r²SCAN+U+rVV10 shifted to the HSE06 gap run on Tl3Co2F7 (C2, No. 5) finished: refractive index at 589 nm (at 37° from c) = 1.90, refractive index at 589 nm (along b) = 1.93, refractive index at 589 nm (at 31° from a) = 1.95
r²SCAN+rVV10 run on C8H6F3N5O2 (P-1, No. 2) finished: hole mass (at 5° from a) = 2.5 m_e, hole mass (at 10° from b) = 13 m_e
r2SCAN run on Ti2Ta4C3As3 (C2/c, No. 15) finished: formation energy = -0.84 eV/atom
r2SCAN run on Ni6Au2NS (R-3m) finished: electrons per atom (filled shells, S 3p) = 4.5, band centre from the Fermi level (filled shells, S 3p) = -6.83 eV
r2SCAN run on SrPd4As2 (P42/mnm, No. 136) finished: volume = 17.9 Å³/atom
r²SCAN+U run on KPuSnF6 (P3, No. 143) finished: mean Bader basin volume (K) = 18.5 Å³, mean Bader basin volume (Pu) = 17.3 Å³, mean Bader basin volume (Sn) = 18.9 Å³, mean Bader basin volume (F) = 14.0 Å³
r2SCAN run on Ba2BN2Cl (I4132, No. 214) finished: mean Bader charge (Ba) = 1.53 e, mean Bader charge (B) = 2.06 e, mean Bader charge (N) = -2.15 e, mean Bader charge (Cl) = -0.83 e
r2SCAN run on Pt5AgGe (P4/mmm, No. 123) finished: mean Bader basin volume (Pt) = 17.7 Å³, mean Bader basin volume (Ag) = 13.6 Å³, mean Bader basin volume (Ge) = 10.9 Å³
r²SCAN+U run on CuCrAsO6 (P42nm, No. 102) finished: effective density of valence states at 300 K = 3.5e+20 per cm³, distance to the next valence band of its spin = 0.00 eV, distance to the valence top of the other spin = 0.42 eV
r²SCAN+rVV10 run on Os2NBr8 (C2/m, No. 12) finished: mean Bader basin volume (Os) = 14.5 Å³, mean Bader basin volume (N) = 12.0 Å³, mean Bader basin volume (Br) = 34.3 Å³
r2SCAN run on ScFe3Rh4 (P4/mmm) finished: resistivity times mean free path along worst axis = 15.6 ×10⁻¹⁶ Ω m², spin polarisation of current = 29 %
r2SCAN run on CaPd5Sn (P4/mmm, No. 123) finished: interband ε2 (0.5 eV) = 18, interband ε2 (0.75 eV) = 23, interband ε2 (1 eV) = 26, interband ε2 (1.25 eV) = 20, interband ε2 (1.5 eV) = 22, interband ε2 (2 eV) = 20
r2SCAN run on SrMg2Pd3 (P6/mmm, No. 191) finished: interband ε2 (0.5 eV) = 21, interband ε2 (0.75 eV) = 13, interband ε2 (1 eV) = 19, interband ε2 (1.25 eV) = 36, interband ε2 (1.5 eV) = 25, interband ε2 (2 eV) = 9.4
r2SCAN run on ZrNbZn4 (F-43m, No. 216) finished: calculated band gap = 0.00 eV
r2SCAN run on Ca3PtSn3Ge2 (P-62m, No. 189) finished: interband ε2 (0.5 eV) = 33, interband ε2 (0.75 eV) = 25, interband ε2 (1 eV) = 25, interband ε2 (1.25 eV) = 19, interband ε2 (1.5 eV) = 30, interband ε2 (2 eV) = 25
r²SCAN+U+rVV10 run on NaTl2CrBr6 (P21/c, No. 14) finished: mean Bader basin volume (Na) = 9.2 Å³, mean Bader basin volume (Tl) = 31.2 Å³, mean Bader basin volume (Cr) = 10.2 Å³, mean Bader basin volume (Br) = 34.9 Å³